Q: What does r2SCAN+rVV10 give for the band of the antisymmetric deformation of SiH3 bonded to Ge (2 modes per cell) at the reacting site after the step SiH4(g) → SiH3* + H* (at neighbouring atoms of two dimers in one row (bare Ge and bare Ge)) on clean Si(001)-2×1 (2.4 nm² cell) (remark: not checked against measurements; this method's intensities are noisy on Si and Ge, and weak ones by twofold or more; the product may have lower forms)?
A: The IR intensity per cell with the field normal to the surface is 1.0 km/mol.

Task: estimate the r2SCAN+rVV10 result for the band of the bend of OH bonded to two Hf and Mo (the higher in wavenumber of 2 such; one mode per cell) at the reacting site after the step Mo(CO)6 → Mo(CO)5* + CO on hydroxyl-terminated monoclinic HfO₂(-111) with 2.3 terminal and 2.3 bridged OH per nm² (1.3 nm² cell) (remark: not checked against measurements; the product may have lower forms).
Answer: IR intensity per cell with the field normal to the surface 15 km/mol

Q: What does rev-vdW-DF2 give for the band of the antisymmetric Si-Cl stretch of Cl bonded to Si (one mode per cell) at the reacting site after the step O-H* + SiHCl3 → O-SiHCl2* + HCl on amorphous SiO2 with 4.1 OH per nm² (1.5 nm² cell) (remark: not checked against measurements; one small patch, and a learned potential made the glass; the product may have lower forms)?
A: The IR intensity per cell with the field normal to the surface is 33 km/mol.

Task: estimate the DFT (PBEsol) result for the band of the Si-H stretch of SiH3 bonded to Si (the higher in wavenumber of 2 such; one mode per cell) at the reacting site after the step Si2H6(g) → Si2H5* + H* (at the two atoms of one dimer (bare Si and bare Si)) on clean Si0.25Ge0.75(001)-2×1 (2.5 nm² cell) (remark: not checked against measurements; the product may have lower forms).
Answer: IR intensity per cell with the field normal to the surface 8.1 km/mol

Task: estimate the r2SCAN+rVV10 result for the band of the bend of OH bonded to three Zn (mixed with the wag of OH2 bonded to Zn; the lower in wavenumber of 2 such; 4 modes per cell) on OH-covered wurtzite ZnO(10-10) with 3.0 terminal OH nm⁻², 3.0 bridging OH nm⁻² and 3.0 H₂O nm⁻² (1.3 nm² cell) (remark: not checked against measurements).
Answer: IR intensity per cell with the field normal to the surface 17 km/mol

Task: estimate the DFT (PBEsol) result for the band of the bend of SiH bonded to Ge and two Si (2 modes per cell) at the reacting site after the step Si2H6(g) → Si2H5* + H* (at the two atoms of one dimer (bare Si and bare Si)) on clean Si0.75Ge0.25(001)-2×1 (2.4 nm² cell) (remark: not checked against measurements; the product may have lower forms; rough, from few k-points).
Answer: integrated IR absorption intensity per cell, summed over both in-plane polarisations 580 km/mol

Q: What does r2SCAN+rVV10 give for the band of the antisymmetric N-H stretch of weakly hydrogen-bonded NH2 bonded to Si (2 modes per cell) at the reacting site before the step N-H* + SiMe3Cl → N-SiMe2Cl* + CH4 on β-Si₃N₄(0001) surface terminated with 6.0 NH₂ and 6.0 NH per nm² (1.5 nm² cell) (remark: not checked against measurements)?
A: The IR intensity per cell with the field normal to the surface is 7.3 km/mol.

Task: estimate the DFT (PBEsol) result for the band of the O-H stretch of OH bonded to Zr (3 modes per cell) on hydroxylated m-ZrO₂(-111) with 2.3 terminal OH, 2.3 bridging OH and 2.3 adsorbed H₂O per nm² (1.3 nm² cell) (remark: not checked against measurements; rough, from few k-points).
Answer: integrated IR absorption intensity per cell, summed over both in-plane polarisations 26 km/mol

Task: estimate the r2SCAN+rVV10 result for the band of the O-H stretch of hydrogen-bonded OH bonded to two Al (the 3rd highest in wavenumber of 3 such; one mode per cell) at the reacting site after the step O-H* + SiMe3Cl → O-SiMe3* + HCl on (0001)-oriented α-Al₂O₃ with a hydroxylated surface (15.3 bridging OH sites/nm²) (1.4 nm² cell) (remark: not checked against measurements; the product may have lower forms).
Answer: IR intensity per cell with the field normal to the surface 0.5 km/mol

Q: What does r2SCAN+rVV10 give for the band of the C-C stretch of CH bonded to two C (mixed with the bend of CH bonded to two C; the 3rd highest in wavenumber of 3 such; one mode per cell) at the reacting site after the step aniline → NHPh* + H* (aniline dissociates at a bond to H) on clean (111) surface of copper (0.9 nm² cell) (remark: not checked against measurements; the product may have lower forms)?
A: The IR intensity per cell with the field normal to the surface is 0.0 km/mol.

Q: What does DFT (PBEsol) give for the band of the bend of GeH bonded to three Si (2 modes per cell) on Si0.5Ge0.5(100)-(2×1), with one H on each dimer atom (1.2 nm² cell) (remark: not checked against measurements; one random arrangement of the alloy)?
A: The IR intensity per cell with the field normal to the surface is 0.1 km/mol.

Task: estimate the r2SCAN+rVV10 result for the band of the skeletal bend at C bonded to As and three C (mixed with the bend of AsH bonded to Al and C; bend of AsH bonded to three Al; the 2nd highest in wavenumber of 3 such; one mode per cell) at the reacting site after the step AsH2C(CH3)3(g) → AsHC(CH3)3* + H* (at two bonded surface atoms (bare Al and bare As)) on clean AlAs(110) (1.4 nm² cell) (remark: not checked against measurements; the product may have lower forms).
Answer: IR intensity per cell with the field normal to the surface 0.0 km/mol

Task: estimate the r2SCAN+rVV10 result for the band of the wag of OH2 bonded to Al (the higher in wavenumber of 2 such; 2 modes per cell) on AlN(0001) with 0.75 ML OH and 0.25 ML H₂O on the top-layer Al atoms (1.0 nm² cell) (remark: not checked against measurements; the slab has an unscreened polarization field; noisy force constants).
Answer: IR intensity per cell with the field normal to the surface 280 km/mol

Task: estimate the r2SCAN+rVV10 result for the band of the O-H stretch of hydrogen-bonded OH bonded to Si (one mode per cell) at the reacting site after the step O-H* + SiMe3(NMe2) → O-SiMe3* + HNMe2 on 4H-SiC(0001), with one OH on each top Si atom (1.0 nm² cell) (remark: not checked against measurements; an idealized termination; the product may have lower forms).
Answer: IR intensity per cell with the field normal to the surface 82 km/mol

Task: estimate the DFT (PBEsol) result for the band of the antisymmetric C-H stretch of CH3 bonded to N (the lower in wavenumber of 2 such; 9 modes per cell) at the reacting site after the step O-H* + Hf(NMe2)4 → O-Hf(NMe2)3* + HNMe2 on fully passivated Ge(100)-2×1 with one OH on each dimer atom along one side of the row and one H on each along the other (1.3 nm² cell) (remark: not checked against measurements; the product may have lower forms; rough, from few k-points).
Answer: integrated IR absorption intensity per cell, summed over both in-plane polarisations 400 km/mol

Q: What does DFT (PBEsol) give for the band of the skeletal bend at N bonded to two C and two Ru (mixed with the antisymmetric Ru-N stretch of N bonded to two C and two Ru; one mode per cell) at the reacting site after the step Hf(NMe2)4 → Hf(NMe2)3* + NMe2* on bare Ru(0001) (1.0 nm² cell) (remark: not checked against measurements; the product may have lower forms)?
A: The IR intensity per cell with the field normal to the surface is 0.1 km/mol.